crystal	symmetry	functional	result
CGe<sub>3</sub>Si	No. 44	GGA-PBEsol	B<sub>0</sub> 99 GPa
La<sub>4</sub>Sb<sub>2</sub>S<sub>3</sub>	No. 164	rVV10	CBM effective mass 0.61 mₑ